Simulation summary

GGA-PBEsol predicts that Pb substituting for In (site 1 of 3) in In3Ga3As2Sb4 (P3m1) (1 in 9) (remark: doubtful) has a substitutional energy of 0.85 eV.
r2SCAN+D3(BJ) predicts that N-site O in Ca<sub>4</sub>ClIN<sub>2</sub> (R-3m) (on 1 of 8 sublattice sites) has a substitutional energy of -2.32 eV.
GGA-PBEsol gives Ni-site Cu in Al<sub>7</sub>Ni (Fm-3m) (on 1 of 4 sublattice sites) a substitutional energy of 0.58 eV.
PET-MAD-S 1.6 (machine-learned potential) gives a substitutional Ga atom in indium (I4/mmm) (on 1 of 32 sublattice sites) a substitutional energy of 0.27 eV.
GGA-PBEsol gives Co-site Ru in Al<sub>5</sub>CoTa (P4/mmm) (on 1 of 4 sublattice sites) a substitutional energy of -0.14 eV.
r²SCAN gives Se-site P in a sheet of Nb<sub>2</sub>S<sub>4</sub>Se<sub>2</sub>W (on 1 of 8 sublattice sites) a substitutional energy of 1.53 eV.
GGA-PBEsol predicts that Co-site In in CsCl-type cobalt monosilicide (on 1 of 16 sublattice sites) has a substitutional energy of 5.33 eV.
rVV10 predicts that Ta-site Bi in S<sub>8</sub>Ta<sub>2</sub>VW (P-6m2) (on 1 of 6 sublattice sites) has a substitutional energy of 4.84 eV.
PET-MAD-S 1.6+D3(BJ) (machine-learned potential) predicts that Pb-site Sn in F<sub>3</sub>FrPb (R3c) (on 1 of 6 sublattice sites) (remark: doubtful) has a substitutional energy of 0.48 eV.
GGA-PBEsol gives Al substituting for Sn in Hf5SnSb2 (C2/c) (1 in 4) a substitutional energy of -0.52 eV.
optB88-vdW predicts that Se-site As (next to 3 Cu and 1 Ge) in orthorhombic copper germanium selenide (on 1 of 15 sublattice sites) (remark: doubtful: it includes the strain energy of another functional's geometry) has a substitutional energy of 0.77 eV.
r2SCAN+SOC gives Mg-site In in Cu<sub>2</sub>Ga<sub>2</sub>MgSr (C2/m) (on 1 of 4 sublattice sites) (remark: doubtful: it includes the strain energy of another functional's geometry) a substitutional energy of 0.52 eV.
r2SCAN+SOC predicts that Ca substituting for Sc in rock-salt ScN (Fm-3m) (1 in 27) has a substitutional energy of 3.67 eV.
TM predicts that Nb substituting for Zr (3-fold site) in ZrMoCN (P3) (1 in 9) (remark: doubtful: it includes the strain energy of another functional's geometry) has a substitutional energy of 0.27 eV.
PET-OMat-S (machine-learned potential) gives Mg substituting for Sc (site 1 of 3) in Sc5In2N7 (C2/m) (1 in 10) a substitutional energy of 2.91 eV.
optB86b-vdW gives Zn-site Hf in cubic spinel zinc gallate (on 1 of 8 sublattice sites) (remark: doubtful: it includes the strain energy of another functional's geometry) a substitutional energy of -1.00 eV.
r²SCAN predicts that Sb-site Bi (3-fold site) in BaSb<sub>3</sub> (C2/m) (on 1 of 24 sublattice sites) has a substitutional energy of 0.15 eV.
r2SCAN+D3(BJ)+SOC predicts that Ga substituting for Sn in BeAg2SnS4 (I-42m) (1 in 4) (remark: doubtful: it includes the strain energy of another functional's geometry) has a substitutional energy of -0.42 eV.
PBEsol+D3 predicts that Cl substituting for Te in Ga2Se2Te (I41md) (1 in 8) (remark: doubtful: it includes the strain energy of another functional's geometry) has a substitutional energy of 0.02 eV.
GGA-PBEsol gives Al-site Ga (site 1 of 3) in AgAl<sub>5</sub> (P4/mmm) (on 1 of 20 sublattice sites) a substitutional energy of 0.06 eV.
N12 gives Ga-site Au in AlCuGaHf (Pmmm) (on 1 of 8 sublattice sites) (remark: doubtful: it includes the strain energy of another functional's geometry) a substitutional energy of 0.64 eV.
SOGGA gives N-site O (next to 3 Hf and 3 Mo) in HfMoN<sub>3</sub>Zr (P6<sub>3</sub>mc) (on 1 of 24 sublattice sites) (remark: doubtful: it includes the strain energy of another functional's geometry) a substitutional energy of -1.04 eV.
HSE predicts that Al-site Si (next to 6 Al, 2 Nb and 4 Ti) in Al<sub>5</sub>NbTi<sub>4</sub> (Cm) (on 1 of 15 sublattice sites) has a substitutional energy of -0.01 eV.
GGA-PBEsol gives Si-site Ga (9-fold site) in hexagonal RuScSi (on 1 of 9 sublattice sites) a substitutional energy of 0.71 eV.
r2SCAN-L predicts that Pt-site W in niggliite (PtSn) (on 1 of 16 sublattice sites) (remark: doubtful: it includes the strain energy of another functional's geometry) has a substitutional energy of 3.13 eV.
r²SCAN gives Te-site Sb (site 3 of 4) in Cd<sub>5</sub>Te<sub>6</sub>Zn (R3) (on 1 of 12 sublattice sites) a substitutional energy of 1.78 eV.
r²SCAN predicts that Al-site Tl in V-phase AlSc<sub>2</sub>Si<sub>2</sub> (on 1 of 6 sublattice sites) has a substitutional energy of 1.43 eV.
r2SCAN+rVV10 predicts that As-site Sb (site 1 of 2) in As<sub>5</sub>GeSc<sub>8</sub> (I-4) (on 1 of 10 sublattice sites) has a substitutional energy of 1.07 eV.
HSE gives Mg-site Sr in spinel magnesium orthogermanate (on 1 of 8 sublattice sites) (remark: doubtful: it includes the strain energy of another functional's geometry) a substitutional energy of 2.35 eV.
r²SCAN gives Ag-site Ta in silver gallium telluride (I-42d) (on 1 of 8 sublattice sites) a substitutional energy of 3.04 eV.
r²SCAN gives Ba-site Sr in AuBa<sub>2</sub>Sb (P4/mmm) (on 1 of 16 sublattice sites) a substitutional energy of 0.15 eV.
r2SCAN+rVV10 gives Cr substituting for Hf (site 1 of 2) in CaHf4S8 (R-3m) (1 in 8) a substitutional energy of 2.11 eV.